First-principles data

compound, symmetry, system, functional, calculated electronic band gap [eV], observed
(110) aluminum arsenide surface, -, 8.1 Å thin film, PBEsol, 1.08, bulk AlAs (F-43m): band gap = 2.23 eV
(100) Ga2AlAs3 surface, "Imm2, orthorhombic", 4.0 Å thin film, HSE06@PBE, 2.39, -
(010) nickel monosilicide surface, "Pmmn, orthorhombic", 16.4 Å thin film, LDA, 0.00, "bulk NiSi (Pnma): band gap = 0 eV (metallic, no gap)"
ZrNb2, Fmmm, -, PBEsol, 0.00, -
ordered Na0.75Li0.25H, "Pm-3m, cubic", -, GW (G0W0@PBE), 5.59, -
CuGaAsBr, R3m, -, BLYP, 0.30, -
(110) lithium gallate surface, "P4/mmm, tetragonal", 6.4 Å thin film, HSE06@PBE, 2.01, bulk LiGaO2 (Pna21): band gap = 5.2 eV
(110) rock-salt sodium iodide surface, -, 11.3 Å thin film, HSE06, 4.18, bulk NaI (Fm-3m): band gap = 5.9 eV
(11-20) GaAlNP surface, "P3m1, trigonal", 7.0 Å thin film, PBEsol, 1.07, -
SnSi2O6, "C2, monoclinic", -, vdW-DF, 2.89, -
(010) ordered In0.25Ga0.5Al0.25P surface, "Cm, monoclinic", 7.9 Å thin film, PBE+D3(BJ), 1.41, -
(110) chalcopyrite copper aluminum ditelluride surface, -, 8.6 Å thin film, PBEsol, 0.95, "bulk CuAlTe2 (chalcopyrite, I-42d): band gap = 2.06 eV (300 K)"
(0001) β-silicon nitride surface, -, 4.4 Å thin film, PBEsol, 1.28, bulk Si3N4 (amorphous): band gap = 5.0 eV (approximate value)
(11-20) SnGe2SeTe2 surface, "P3m1, trigonal", 8.4 Å thin film, HSE06@PBE, 0.86, -
W2Mo, -, "(001) surface slab, approximately 14 Å thick", r2SCAN, 0.00, -
Ga6As2SbP3, Cm, -, B3LYP+D3(BJ)-ATM, 1.34, -
zinc-blende Si0.5Ge0.5, -, -, GLLB-SC, 1.03, "Si0.5Ge0.5 (alloy, amorphous): optical gap = 1.43 eV (film, hydrogenated a-Si,Ge:H, about 50 at.% Ge, magnetron sputtered, Tauc plot)"
ordered Na0.5Li1.5SbNbO6, "R3, rhombohedral", -, PBE, 2.59, -
ordered In0.5Ga0.5Se, "P-3m1, trigonal", -, LDA, 0.36, -
Mo2WSeS5, -, nanosheet, HSE06, 2.20, -
Mg2ZnO3, C2/m, -, HSE06@PBE, 4.46, -
titanium dioxide, "P6222, hexagonal", -, HSE06, 4.94, TiO2 (phase not stated): band gap = 3.0 eV (bulk)
B1 sodium hydride, -, -, HSE06@PBE, 4.83, -
ordered Sc0.8Al0.2N, "C2/m, monoclinic", -, HSEsol, 1.13, -